DFT results

At the r2SCAN ΔSCF on r2SCAN+rVV10 geometries level, a surface O atom (bonded to 3 Hf, and to Hf of the adsorbate; 1.3 Å below the adsorbate-free surface's top heavy atom) beside intact adsorbed Hf(OMe)4 on hydroxylated monoclinic HfO2(-111) surface (2.3 terminal OH/nm², 2.3 bridging OH/nm²) (surface coverage 0.76 nm⁻²) (remark: its lab check passed, but had no case like this; a bond of the surface opens) shows an O 1s BE (vs. E_vac of the adsorbate-free surface, one-point calibration to experiment) of 535.34 eV, an O 1s BE shift from the substrate signal of 0.14 eV, a ΔBE_initial(O 1s) vs. substrate peak of 0.01 eV and a relaxation contribution to the O 1s chemical shift with respect to the substrate peak of 0.13 eV.
According to r2SCAN ΔSCF on r2SCAN+rVV10 geometries, a surface O atom (bonded to Si, and to Ga of the adsorbate; 0.3 Å below the adsorbate-free surface's top heavy atom) beside the adsorbed product of the step O-GaEt2* + H2O → O-GaEt(OH)* + C2H6 (earlier: GaEt3 binds at O-H and loses Et as C2H6) on α-cristobalite SiO2(101) with 4.9 single silanols per nm² (coverage 0.61 per nm²) (remark: its lab check passed, but had no case like this; the product may have lower forms) has an O 1s BE (vs. E_vac of the adsorbate-free surface, one-point calibration to experiment) of 536.63 eV, an O 1s BE shift from the substrate signal of -1.34 eV, a ΔBE_initial(O 1s) vs. substrate peak of -0.98 eV and a relaxation contribution to the O 1s chemical shift with respect to the substrate peak of -0.36 eV.
At the r2SCAN ΔSCF on r2SCAN+rVV10 geometries level, a surface O atom (bonded to H and 2 Al; donating an H bond to O; 2.5 Å below the adsorbate-free surface's top heavy atom) beside the adsorbed product of the step O-H* + HfCl4 → O-HfCl3* + HCl on amorphous Al2O3 with 7.2 OH groups/nm² (surface coverage 0.90 nm⁻²) (remark: its lab check passed, but had no case like this; one small patch, and a learned potential made the glass; the surface is metastable, as it has a lower form; the product may have lower forms) shows an O 1s BE (vs. E_vac of the adsorbate-free surface, one-point calibration to experiment) of 537.93 eV, an O 1s BE shift from the substrate signal of 1.90 eV, a ΔBE_initial(O 1s) vs. substrate peak of 1.34 eV and a relaxation contribution to the O 1s chemical shift with respect to the substrate peak of 0.56 eV.